DFT results

| compound | space group | system | functional | remark | ³¹P Fermi contact hyperfine constant [MHz] | anisotropic part of the ³¹P hyperfine tensor, (A∥ − a_iso)/2 [MHz] |
|---|---|---|---|---|---|---|
| ZB InP | - | complex of H at an interstitial site and a vacancy on the P sublattice, charge +1, spin 1/2, about Cs symmetry, nucleus: P with 4 In at 2.55 to 2.56 Å, 6.46 Å from the atom with the most spin, mean of 2 alike | r2SCAN on HSE06 geometries | this charge is never the stable one; the isotropic part lacks core polarization | 45.4 | 5.19 |
| 4H-SiC | - | complex of a P atom occupying a Si lattice site and a Cl atom occupying a C lattice site, 4H polytype, charge +1, spin 1/2, on the hexagonal site of C and the hexagonal site of Si, about Cs symmetry, nucleus: P with 3 C at 1.81 Å and 3 Si at 2.47 Å, part of the defect, 4.25 Å from the atom with the most spin | r2SCAN on HSE06 geometries | rough, as it's sensitive to the k-mesh; the isotropic part lacks core polarization | 7.27 | 0.14 |
| zinc-blende GaP | F-43m | Cd on Ga's site next to Mg on Ga's site, charge -1, spin 1/2, about Cs symmetry, nucleus: P with 2 Ga at 2.30 to 2.31 Å, 1 Mg at 2.49 Å and 1 Cd at 2.52 Å, with the most spin | r2SCAN on HSE06 geometries | the isotropic part lacks core polarization | 94.2 | 101 |
| wurtzite GaN | P63mc | complex of a P atom occupying a N lattice site and a Fe atom occupying a Ga lattice site, charge +1, spin 2, about C3v symmetry, nucleus: P with 1 Fe at 2.22 Å and 3 Ga at 2.26 Å, part of the defect, 2.22 Å from the atom with the most spin | PBEsol on HSE06 geometries | may be spin-contaminated; the isotropic part lacks core polarization; in a test radical the isotropic part was over 25% off the all-electron value | -7.46 | -15.7 |